Computed values

LDA predicts that Cu_Mg^0 in KMgCuS2 [No. 13] (40-atom cell, from the pure elements) (remark: doubtful: it includes the strain energy of another functional's geometry) has an E_form of 3.1 eV.
PBEsol gives Hf_K^0 in K2HfPoO6 [No. 225] (30-atom cell, from the pure elements) an E_form of -2.6 eV.
PBEsol gives the (100) surface of CsRh2As2 [I4/mmm] (8.0 Å film) a WF of 3.8 eV.
rVV10 gives WSe3 [No. 63] a cell volume per atom of 26 Å³/atom.